First-principles data

Formula & Space group & Method & First-step mass gain due to Si uptake [%] \\
\hline
ZnTi(BO3)2 & #148 & r²SCAN & 6.1 \\